Computed values

* amorphous InGaZnO4 of low density (5.53 g/cm³), O atom (bonded to 2 Ga and 1 Zn; 2.50 Å from the defect) at interstitial H (charge -1; as H on metal; nearest metals Ga at 1.5 Å, Ga at 2.5 Å, Ga at 2.6 Å, Zn at 3.2 Å and Ga at 3.4 Å): r2SCAN meta-GGA (remark: not checked against measurements; a learned potential made the glass; usually not the lowest form at this charge; includes a lasting rearrangement of the glass; without the cell's charged background, about 0.2 eV higher per unit of positive charge; with the core hole its sign may differ) initial-state contribution to the O 1s binding energy shift from the average over O atoms in the defect-free film -0.20 eV, ΔEB(O 1s, initial state) with respect to the same site in the defect-free cell -0.54 eV